Simulation summary

Compound, Space group, System, Functional, Remark, Result
Al3Zr (zirconium trialuminide), "I4/mmm, No. 139", "Zr self-interstitial, D0₂₃ structure", DFT-r2SCAN, not checked against measurements; its lowest form is Zr on Al's site plus Al interstitial; a lower path may exist, migration volume along c 11.4 Å^3; Vineyard attempt frequency along c 74 THz; magnitude of the imaginary frequency at the saddle point along c 1.5 THz
Cu2O(100) with 5.6 bridging OH per nm² (a model of copper's native oxide), -, "reaction O-H* + Hf(MeCp)2Me(OMe) → O-Hf(MeCp)2(OMe)* + CH4 (Hf(MeCp)2Me(OMe) = methoxo(methyl)bis(methylcyclopentadienyl)hafnium), 1.43 nm² cell", optB88-vdW//r2SCAN+rVV10, r2SCAN+rVV10 missed its lab check on barriers, reaction barrier from the adsorbed state 0.99 eV; saddle-point energy relative to the isolated reactants -0.25 eV
isolated Ga⁰–Zr⁰ atom pair, -, "ΔE = E_pair − ΣE_atom, lowest electronic state identified", scalar-relativistic CCSD(T), not checked against measurements, pair interaction energy at an interatomic distance of 0.9 Å 217.5 eV; pair interaction energy at an interatomic distance of 1 Å 140.6 eV; pair interaction energy at an interatomic distance of 1.1 Å 92.02 eV; pair interaction energy at an interatomic distance of 1.2 Å 60.56 eV; pair interaction energy at an interatomic distance of 1.3 Å 40.01 eV; pair interaction energy at an interatomic distance of 1.4 Å 26.54 eV
polar orthorhombic ZrO2 containing Sn on 6.25% of cation sites and uncompensated V_O on 1.56% of O sites, -, "zero stress, single Zr30Sn2O63 SQS, single domain, axis 1 ∥ long axis, axis 3 ∥ P (fluorite reference)", DFT (LDA), not checked against measurements, "piezoelectric modulus d33 -3.2 pm/V; piezoelectric modulus d31 -1.5 pm/V; piezoelectric modulus d32 -3.5 pm/V; piezoelectric modulus d15 -2.8 pm/V; piezoelectric modulus d24 8.9 pm/V; effective piezoelectric coefficient d33,f of a clamped film along c -4.92 pm/V"
cubic zinc-blende GaN with 50% of the cations substituted by Gd, -, "fully relaxed Ga24Gd24N48 supercell, one special quasi-random structure", DFT (LDA), not checked against measurements, relative energy (wurtzite phase = 0) 115.5 meV per formula unit
a-SiO2 with a surface OH coverage of 4.1 per nm², -, "reaction O-[C3H9Si]* + Ru(dmpd)2 → O-Ru(dmpd)* + [C3H9Si]dmpd (Ru(dmpd)2 = bis(2,4-dimethylpentadienyl)ruthenium) at a full inhibitor layer of (dimethylamino)trimethylsilane (bound by SiMe3(NMe2) + H* → SiC3H9* + C2H7N; 2.8 per nm²), 1.45 nm² surface unit cell", ωB97M-V//r2SCAN+rVV10, "not checked against measurements; from a constrained structure, not a true saddle; one patch of a glass that a learned potential made; the slab has a lower form", saddle-point energy relative to the isolated reactants 3.86 eV; reaction barrier from the adsorbed state 4.56 eV
amorphous In-Ga-Zn oxide (In:Ga:Zn = 4:2:3), -, "In atom (bonded to 5 O and 1 H; to 6 O without the defect; 2.34 Å from the defect) at an O vacancy holding one H (charge +1; as H on metal; the missing O was bonded to 3 In and 1 Zn; nearest metals In at 2.1 Å, In at 2.3 Å, Zn at 2.3 Å, In at 2.4 Å and Zn at 3.2 Å)", LAK on r2SCAN geometries, "such values missed their lab check, which had only other elements; a learned potential made the glass", C_Q(¹¹⁵In) -118 MHz
(0001)-oriented wurtzite Al0.75Y0.25N between short-circuited nitrogen-terminated NbN(111) electrodes, -, "8 cation layers thick, ordered alloy with minority cations in zigzag chains, rock-salt NbN strained to match the film, abrupt interfaces, single domain", LDA on r2SCAN+rVV10 geometries, the same calculation in r2SCAN+rVV10 missed its lab check; the electrode is strained by up to 7.4%; an electrode reconstructed; includes any change in the interface's bonding, ferroelectric modulation of the electron barrier height (polarisation away from minus towards the electrode) 0.28 eV